DFT results

Compound	Symmetry	Functional	Heat of formation [eV atom⁻¹]
Rb<sub>4</sub>BeP<sub>2</sub>	R-3m	r2SCAN+D3(BJ)-ATM	-0.49